Simulation summary

RPBE run on W substituting for Si at the (112)[1-10] symmetric tilt grain boundary in C11b MoSi2, 1.22 solute atoms per nm² (remark: not checked against measurements) finished: E_seg at the most stable site vs. the same site type in bulk MoSi2 (negative if bound) = -2.36 eV